Compound  Symmetry  System  Functional  Electron affinity [eV]
Ge2Sc2Se5  P-3m1  two-dimensional (2D) nanosheet, 2 layers  rev-vdW-DF2  5.10